First-principles data

According to CCSD(T)//ωB97X-D3(BJ), the gas-phase dissociation AlCl3(NHMe2) → AlCl3 + HNMe2 (remark: not checked against measurements) has a bond dissociation energy at 0 K of 1.89 eV.

According to optB86b-vdW, a 5-layer stack of MoS2 in AbA BcB CaC BcB CbC stacking (sites lettered from the bottom, anions in capitals) (remark: not checked against measurements) has a valence band maximum relative to the vacuum above of -5.477 eV and a conduction band minimum relative to the vacuum above of -4.508 eV.

At the r2SCAN on r2SCAN+rVV10 geometries level, a surface O atom (bonded to 3 Hf; 2.8 Å below the surface's top heavy atom; one of 9 alike) of chlorinated monoclinic HfO2(-111), with 2.3 terminal Cl and 6.9 bridging Cl per nm² shows a Bader charge of O (ground state) of -1.31 e, a Bader charge of O (with the core hole, counting its charge) of -0.80 e and a range of the initial-state O 1s shifts over the like atoms (highest less lowest) of 0.15 eV.

At the a collision-limit estimate on ωB97M-V//PBE0-D3(BJ) level, the gas-phase reaction SnCl3(NH2) → SnCl2(NH2) + Cl (remark: not checked against measurements) shows a log10 of an upper bound on the high-pressure rate constant in s⁻¹ (200 °C) of -22.1, a log10 of an upper bound on the high-pressure rate constant in s⁻¹ (300 °C) of -15.3 and a log10 of an upper bound on the high-pressure rate constant in s⁻¹ (400 °C) of -10.5.